With RPBE on rescaled r2SCAN geometries, we obtain for (111) cleavage through a layer of interstitial C in Ir [#225] (3.91 C atoms/nm² (1 per 4 primitive surface cells), charge-neutral supercell, cleaved between atomic layers 2.22 Å apart) (remark: not checked against measurements) a segregation energy per C atom from the bulk to the relaxed fracture surface (negative for an embrittler) of -1.99 eV, a relative change in relaxed cleavage energy compared with the pristine crystal of -29.4 % and an energy per unit cross-sectional area to cleave into two relaxed surfaces of 2.93 J/m².